Calculated properties

Crystal & Symmetry & System & Functional & Remark & Result & experiment \\
\hline
Bi5SbSe9 & - & sheet & PET-OMAD-S (machine-learned potential) & - & E_form -0.4 eV/atom & - \\
Ca₄Si₆BC & R3, No. 146 & - & DFT-PBEsol & doubtful: it includes the strain energy of another functional's geometry & E_form -0.2 eV/atom & - \\
zirconium beryllium silicide ZrBeSi & P6₃/mmc, No. 194 & (112̄0) surface plane, d_slab = 3.7 Å & revTPSS & - & computed E_g 0.0 eV & - \\
Mg8S6TeSe & Pm & - & PBE0@PBE & - & computed E_g 3.6 eV & - \\
NbSe2 & - & As substituting for Se in a sheet, 12.5% As & DFT-PBE & - & D(E) averaged from about 0.4 eV below to about 0.4 eV above E_F 0.763 states/eV per atom & - \\
rhombohedral GeTe & - & - & SCAN & doubtful: it includes the strain energy of another functional's geometry & E_form 0.0 eV/atom & formation enthalpy = -7.8 kcal/mol (298 K) \\
HgZnSeTe & R3m & - & PET-MAD-S 1.6 (machine-learned potential) & - & B_0 47 GPa & - \\
Ta3Fe & Fm-3m & - & PET-OMat-S (machine-learned potential) & - & E_form 0.0 eV/atom & - \\
tungsten molybdenum nitride WMoN₂ & P3m1, No. 156 & (112̄0) surface plane, d_slab = 5.8 Å & DFT-PBE & doubtful: the gap is so narrow that the bands may be crossed or inverted & computed E_g 0.0 eV & - \\
titanium tin oxide TiSnO₄ & I4̄m2, No. 119 & (100) surface plane, d_slab = 5.8 Å & AM05 & - & surface energy 0.6 J/m^2 & - \\
diaspore-type HGaO₂(010) surface & - & d_slab = 7.4 Å & DFT-PBE & - & ionization potential (IP) 6.6 eV & - \\
GaAl₃In₂Sc₂O₁₂ & R3, No. 146 & - & SevenNet-0 (machine-learned potential) & - & elastic constant C44 71.11 GPa; max. Γ phonon freq. (computed cell) 669.0 cm-1; ΔE_mix vs. R3 ScInAl₂O₆ and R3 ScInGa₂O₆ 2.794 meV/atom; Poisson's ratio (Voigt–Reuss–Hill average) 0.297; polycrystalline longitudinal sound velocity 7.226 km/s; polycrystalline transverse sound velocity 3.883 km/s & - \\
hafnium tantalum carbide Hf₂TaC₃ & I4/mmm, No. 139 & - & DFT-PBE & - & D(E) averaged from about 0.2 eV below to about 0.2 eV above E_F 0.211 states/eV per atom & - \\
VTi₂CN₂ & P3m1, No. 156 & neutral Ti vacancy (Vac_{Ti}) (next to 6 N), 24 atoms per supercell & DFT (LDA) & - & D(E) averaged from about 0.4 eV below to about 0.4 eV above E_F 0.353 states/eV per atom & - \\
TiCu2 & Cmcm & - & DFT-r2SCAN & - & atomic volume 13 Å3/atom & - \\
3R-NbS2 & R3m & sheet, 3 layers & PBE+D3(BJ) & - & cleavage energy 0.6 J/m^2 & - \\
Cu₂ScN₂Cl(112̄0) surface & P6̄m2, No. 187 & d_slab = 7.9 Å & DFT-r2SCAN & - & surface energy 0.6 J/m^2 & - \\
tungsten molybdenum nitride WMo₃N₂ & Imm2, No. 44 & (010) surface plane, d_slab = 8.5 Å & PET-MAD-S 1.6 (machine-learned potential) & - & surface energy 2.2 J/m^2 & - \\
RuCoAl2 & R-3m & - & DFT-r2SCAN & - & unit-cell parameter a 4.113 Å; unit cell dimension c 20.21 Å & - \\
KYS2 & R-3m & (11-20) surface, 4.1 Å film & HSE06@PBE & - & E_vac − E_CBM 1.9 eV & - \\
tungsten zirconium selenide WZrSe₄ & - & atomically thin sheet & AM05 & - & D(E) averaged from about 0.4 eV below to about 0.4 eV above E_F 0.524 states/eV per atom & - \\
GaSe & - & sheet & DFT-PBEsol & - & ionization potential (IP) 5.5 eV & - \\
Mg-La compound Mg₇La & P4/mmm, No. 123 & neutral Mg vacancy (V_{Mg}) (site 2 of 4), +2% biaxial (001) strain, 64-atom supercell, La-rich conditions & DFT-PBE & doubtful: it includes the strain energy of another functional's geometry & E_form 1.6 eV & - \\
rocksalt ZrN & - & P substituting for N (P_{N}), on 1 of 16 sublattice sites & DFT-PBEsol & - & D(E) averaged from about 0.4 eV below to about 0.4 eV above E_F 0.318 states/eV per atom & - \\